{"formula": "RuCo4Cu9", "sg": "P-6m2", "xc": "GGA-PBEsol", "D(E) averaged from about 0.4 eV below to about 0.4 eV above EF [states/eV per atom]": 0.842, "spin polarization P close to the Fermi level [%]": -45.88, "maximum local spin moment [μB]": 1.582}